Simulation summary

monoclinic ZrO2, oxygen monovacancy (VO), charge -1, spin 1/2, on the O site with 4 Zr at a mean 2.21 Å, about C1 symmetry, nucleus: Zr with 6 O at 2.07 to 2.26 Å, 3.43 Å from the atom with the most spin by HSE06 (remark: hardly checked against measurements for such a metal; much of the isotropic part may be the PAW potential's error; the isotropic part is numerically unsure by about 3 MHz; the orbital term is left out, and may be large; the isotropic part lacks core polarization) → isotropic ⁹¹Zr HFCC -17.7 MHz